Computed values

compound; theory; relative energy of the fluorite form [meV per atom]
rutile MnF2; r²SCAN; 34